Calculated properties

Compound & Space group & Theory & Result \\
\hline
Cu4Pd7Fe & P-3m1, no. 164 & DFT (r2SCAN) & unscreened plasma frequency 2.87 eV; √⟨v_F²⟩ 2.97 ×10⁵ m/s; resistivity–mean free path product (ρλ) 20.7 ×10⁻¹⁶ Ω m²; lowest plasma frequency ωp 2.36 eV; ħω_p (max) 3.09 eV; ρλ product along the best axis 18.2 ×10⁻¹⁶ Ω m² \\
In8RhCa2 & P4/mmm, no. 123 & DFT (r2SCAN) & unscreened plasma frequency 4.86 eV; √⟨v_F²⟩ 7.58 ×10⁵ m/s; resistivity–mean free path product (ρλ) 16.8 ×10⁻¹⁶ Ω m²; lowest plasma frequency ωp 3.98 eV; ħω_p (max) 5.25 eV; ρλ product along the best axis 14.8 ×10⁻¹⁶ Ω m² \\
Ti3P-type Nb3Si & - & DFT (r2SCAN) & unscreened plasma frequency 1.97 eV; √⟨v_F²⟩ 2.10 ×10⁵ m/s; resistivity–mean free path product (ρλ) 28.8 ×10⁻¹⁶ Ω m²; lowest plasma frequency ωp 1.93 eV; ħω_p (max) 2.04 eV; ρλ product along the best axis 27.4 ×10⁻¹⁶ Ω m² \\
ZnAu8Cu2 & C2/m, no. 12 & DFT (r2SCAN) & unscreened plasma frequency 7.67 eV; √⟨v_F²⟩ 11.2 ×10⁵ m/s; resistivity–mean free path product (ρλ) 9.77 ×10⁻¹⁶ Ω m²; lowest plasma frequency ωp 7.53 eV; ħω_p (max) 7.94 eV; ρλ product along the best axis 9.16 ×10⁻¹⁶ Ω m² \\
CoFeAs4 & P2/m, no. 10 & DFT (r2SCAN) & unscreened plasma frequency 2.21 eV; √⟨v_F²⟩ 4.92 ×10⁵ m/s; resistivity–mean free path product (ρλ) 51.0 ×10⁻¹⁶ Ω m²; lowest plasma frequency ωp 1.17 eV; ħω_p (max) 3.35 eV; ρλ product along the best axis 22.7 ×10⁻¹⁶ Ω m² \\
Sr2Ge2Bi & Cmmm, no. 65 & r²SCAN+rVV10 & unscreened plasma frequency 3.53 eV; √⟨v_F²⟩ 5.82 ×10⁵ m/s; resistivity–mean free path product (ρλ) 26.4 ×10⁻¹⁶ Ω m²; lowest plasma frequency ωp 3.38 eV; ħω_p (max) 3.74 eV; ρλ product along the best axis 23.5 ×10⁻¹⁶ Ω m² \\
Pd3MgCa2Ge4 & P-4m2, no. 115 & DFT (r2SCAN) & unscreened plasma frequency 5.15 eV; √⟨v_F²⟩ 6.62 ×10⁵ m/s; resistivity–mean free path product (ρλ) 12.7 ×10⁻¹⁶ Ω m²; lowest plasma frequency ωp 4.16 eV; ħω_p (max) 5.57 eV; ρλ product along the best axis 10.8 ×10⁻¹⁶ Ω m² \\
Ta4Zr2C3As3 & C2/c, no. 15 & DFT (r2SCAN) & unscreened plasma frequency 3.33 eV; √⟨v_F²⟩ 5.41 ×10⁵ m/s; resistivity–mean free path product (ρλ) 25.1 ×10⁻¹⁶ Ω m²; lowest plasma frequency ωp 3.09 eV; ħω_p (max) 3.46 eV; ρλ product along the best axis 23.2 ×10⁻¹⁶ Ω m² \\
Sn3AgPt12 & P4/mmm, no. 123 & DFT (r2SCAN) & unscreened plasma frequency 3.12 eV; √⟨v_F²⟩ 2.99 ×10⁵ m/s; resistivity–mean free path product (ρλ) 17.3 ×10⁻¹⁶ Ω m²; lowest plasma frequency ωp 1.92 eV; ħω_p (max) 3.57 eV; ρλ product along the best axis 13.9 ×10⁻¹⁶ Ω m² \\
Sc3Rh2Ge3 & Cmcm & DFT (r2SCAN) & unscreened plasma frequency 2.37 eV; √⟨v_F²⟩ 2.86 ×10⁵ m/s; resistivity–mean free path product (ρλ) 26.6 ×10⁻¹⁶ Ω m²; lowest plasma frequency ωp 1.82 eV; ħω_p (max) 2.90 eV; ρλ product along the best axis 19.4 ×10⁻¹⁶ Ω m² \\
PtAcGeO6 & P312, no. 149 & DFT (r2SCAN) & unscreened plasma frequency 0.54 eV; √⟨v_F²⟩ 0.91 ×10⁵ m/s; resistivity–mean free path product (ρλ) 165 ×10⁻¹⁶ Ω m²; transport spin polarization -100 % \\
Pt12Rh3V & P4/mmm, no. 123 & DFT (r2SCAN) & unscreened plasma frequency 5.03 eV; √⟨v_F²⟩ 3.28 ×10⁵ m/s; resistivity–mean free path product (ρλ) 7.34 ×10⁻¹⁶ Ω m²; lowest plasma frequency ωp 4.08 eV; ħω_p (max) 5.44 eV; ρλ product along the best axis 6.46 ×10⁻¹⁶ Ω m² \\
GaZr3 & Pm-3n, no. 223 & DFT (r2SCAN) & unscreened plasma frequency 3.71 eV; √⟨v_F²⟩ 3.28 ×10⁵ m/s; resistivity–mean free path product (ρλ) 13.8 ×10⁻¹⁶ Ω m²; transport spin polarization 8 % \\
GaNiV4 & Cmmm, no. 65 & DFT (r2SCAN) & unscreened plasma frequency 4.51 eV; √⟨v_F²⟩ 3.97 ×10⁵ m/s; resistivity–mean free path product (ρλ) 10.3 ×10⁻¹⁶ Ω m²; lowest plasma frequency ωp 3.02 eV; ħω_p (max) 5.11 eV; ρλ product along the best axis 7.96 ×10⁻¹⁶ Ω m² \\
Ni2AgTe3 & P-3m1, no. 164 & DFT (r2SCAN) & unscreened plasma frequency 1.96 eV; √⟨v_F²⟩ 3.77 ×10⁵ m/s; resistivity–mean free path product (ρλ) 54.1 ×10⁻¹⁶ Ω m²; lowest plasma frequency ωp 1.46 eV; ħω_p (max) 2.17 eV; ρλ product along the best axis 45.5 ×10⁻¹⁶ Ω m² \\
CoVZr & Amm2, no. 38 & DFT (r2SCAN) & unscreened plasma frequency 1.40 eV; √⟨v_F²⟩ 1.22 ×10⁵ m/s; resistivity–mean free path product (ρλ) 34.3 ×10⁻¹⁶ Ω m²; lowest plasma frequency ωp 1.21 eV; ħω_p (max) 1.62 eV; ρλ product along the best axis 28.0 ×10⁻¹⁶ Ω m² \\
Fe3Hf2Si4 & Cmce, no. 64 & DFT (r2SCAN) & unscreened plasma frequency 2.70 eV; √⟨v_F²⟩ 3.11 ×10⁵ m/s; resistivity–mean free path product (ρλ) 22.7 ×10⁻¹⁶ Ω m²; lowest plasma frequency ωp 1.99 eV; ħω_p (max) 3.29 eV; ρλ product along the best axis 16.1 ×10⁻¹⁶ Ω m² \\
Sn2HfCuS5 & Cmc2_1, no. 36 & DFT (r2SCAN) & unscreened plasma frequency 1.54 eV; √⟨v_F²⟩ 2.09 ×10⁵ m/s; resistivity–mean free path product (ρλ) 48.0 ×10⁻¹⁶ Ω m²; lowest plasma frequency ωp 0.88 eV; ħω_p (max) 2.30 eV; ρλ product along the best axis 23.6 ×10⁻¹⁶ Ω m² \\
AlLa3Ge & Fmmm, no. 69 & DFT (r2SCAN) & unscreened plasma frequency 2.31 eV; √⟨v_F²⟩ 3.30 ×10⁵ m/s; resistivity–mean free path product (ρλ) 33.1 ×10⁻¹⁶ Ω m²; lowest plasma frequency ωp 1.53 eV; ħω_p (max) 3.04 eV; ρλ product along the best axis 21.7 ×10⁻¹⁶ Ω m² \\
Pb3Cd3Th2 & Pmmm, no. 47 & DFT (r2SCAN) & unscreened plasma frequency 5.00 eV; √⟨v_F²⟩ 6.94 ×10⁵ m/s; resistivity–mean free path product (ρλ) 14.8 ×10⁻¹⁶ Ω m²; lowest plasma frequency ωp 4.83 eV; ħω_p (max) 5.22 eV; ρλ product along the best axis 13.8 ×10⁻¹⁶ Ω m² \\
Ru3CoAs8 & P2/m, no. 10 & DFT (r2SCAN) & unscreened plasma frequency 1.24 eV; √⟨v_F²⟩ 3.25 ×10⁵ m/s; resistivity–mean free path product (ρλ) 106 ×10⁻¹⁶ Ω m²; lowest plasma frequency ωp 0.55 eV; ħω_p (max) 1.82 eV; ρλ product along the best axis 49.6 ×10⁻¹⁶ Ω m² \\
SnGaPt5 & P4/mmm, no. 123 & DFT (r2SCAN) & unscreened plasma frequency 4.07 eV; √⟨v_F²⟩ 4.83 ×10⁵ m/s; resistivity–mean free path product (ρλ) 17.1 ×10⁻¹⁶ Ω m²; lowest plasma frequency ωp 3.69 eV; ħω_p (max) 4.25 eV; ρλ product along the best axis 15.2 ×10⁻¹⁶ Ω m² \\
Sn2Zr8C3N3 & P-3m1, no. 164 & DFT (r2SCAN) & unscreened plasma frequency 3.48 eV; √⟨v_F²⟩ 5.05 ×10⁵ m/s; resistivity–mean free path product (ρλ) 21.6 ×10⁻¹⁶ Ω m²; lowest plasma frequency ωp 2.54 eV; ħω_p (max) 3.87 eV; ρλ product along the best axis 17.8 ×10⁻¹⁶ Ω m² \\
Pt2RuLa4 & Pbam, no. 55 & DFT (r2SCAN) & unscreened plasma frequency 2.39 eV; √⟨v_F²⟩ 3.25 ×10⁵ m/s; resistivity–mean free path product (ρλ) 30.7 ×10⁻¹⁶ Ω m²; lowest plasma frequency ωp 2.32 eV; ħω_p (max) 2.42 eV; ρλ product along the best axis 29.5 ×10⁻¹⁶ Ω m² \\
PdNaTeO6 & P-31c, no. 163 & DFT (r2SCAN) & unscreened plasma frequency 0.84 eV; √⟨v_F²⟩ 0.84 ×10⁵ m/s; resistivity–mean free path product (ρλ) 62.0 ×10⁻¹⁶ Ω m²; lowest plasma frequency ωp 0.73 eV; ħω_p (max) 0.89 eV; ρλ product along the best axis 58.1 ×10⁻¹⁶ Ω m² \\
Pt2PdRuLa6 & R3, no. 146 & DFT (r2SCAN) & unscreened plasma frequency 2.08 eV; √⟨v_F²⟩ 2.49 ×10⁵ m/s; resistivity–mean free path product (ρλ) 31.9 ×10⁻¹⁶ Ω m²; lowest plasma frequency ωp 2.01 eV; ħω_p (max) 2.22 eV; ρλ product along the best axis 26.9 ×10⁻¹⁶ Ω m² \\
LaHfCu10 & Pmmm & DFT (r2SCAN) & unscreened plasma frequency 4.54 eV; √⟨v_F²⟩ 4.35 ×10⁵ m/s; resistivity–mean free path product (ρλ) 11.1 ×10⁻¹⁶ Ω m²; lowest plasma frequency ωp 3.71 eV; ħω_p (max) 5.67 eV; ρλ product along the best axis 7.64 ×10⁻¹⁶ Ω m² \\
TiVWCr & F-43m & DFT (r2SCAN) & unscreened plasma frequency 4.35 eV; √⟨v_F²⟩ 3.44 ×10⁵ m/s; resistivity–mean free path product (ρλ) 9.71 ×10⁻¹⁶ Ω m² \\
In2Ag2Sr & C2/m, no. 12 & DFT (r2SCAN) & unscreened plasma frequency 4.86 eV; √⟨v_F²⟩ 7.99 ×10⁵ m/s; resistivity–mean free path product (ρλ) 18.1 ×10⁻¹⁶ Ω m²; lowest plasma frequency ωp 4.60 eV; ħω_p (max) 5.27 eV; ρλ product along the best axis 16.6 ×10⁻¹⁶ Ω m² \\
Ti3NbAu2C2 & P3m1 & DFT (r2SCAN) & unscreened plasma frequency 3.00 eV; √⟨v_F²⟩ 2.56 ×10⁵ m/s; resistivity–mean free path product (ρλ) 15.5 ×10⁻¹⁶ Ω m²; lowest plasma frequency ωp 2.74 eV; ħω_p (max) 3.13 eV; ρλ product along the best axis 14.6 ×10⁻¹⁶ Ω m² \\
GaCu2YGe & P4/nmm, no. 129 & DFT (r2SCAN) & unscreened plasma frequency 5.44 eV; √⟨v_F²⟩ 7.87 ×10⁵ m/s; resistivity–mean free path product (ρλ) 13.8 ×10⁻¹⁶ Ω m²; lowest plasma frequency ωp 5.09 eV; ħω_p (max) 5.60 eV; ρλ product along the best axis 12.7 ×10⁻¹⁶ Ω m² \\
GaFeMnNb & F-43m, no. 216 & DFT (r2SCAN) & unscreened plasma frequency 2.86 eV; √⟨v_F²⟩ 3.96 ×10⁵ m/s; resistivity–mean free path product (ρλ) 27.2 ×10⁻¹⁶ Ω m²; transport spin polarization 90 % \\